Computed values

rock salt-type GaN:Ca,Nb (33.3% Ca, 16.7% Nb, relative to all cations), stress-free, one quasi-random Ga24Ca16Nb8N48 cell / r2SCAN+rVV10 / effective number of nearest neighbors of Ga 4.3 / mean bond distance of Ga to its bonded neighbours 2.040 Å / effective number of nearest neighbors of Nb 4.5 / mean bond distance of Nb to its bonded neighbours 2.043 Å / effective number of nearest neighbors of Ca 5.5 / mean bond distance of Ca to its bonded neighbours 2.417 Å
layered hexagonal (held flat) GaN with Zn on 25% of the cation sites and Mo on 8.33% of the cation sites, stress-free, one quasi-random Ga32Zn12Mo4N48 cell / r2SCAN+rVV10 / effective number of nearest neighbors of Ga 3.6 / mean bond distance of Ga to its bonded neighbours 1.944 Å / effective number of nearest neighbors of Mo 3.7 / mean bond distance of Mo to its bonded neighbours 1.902 Å / effective number of nearest neighbors of Zn 3.6 / mean bond distance of Zn to its bonded neighbours 2.017 Å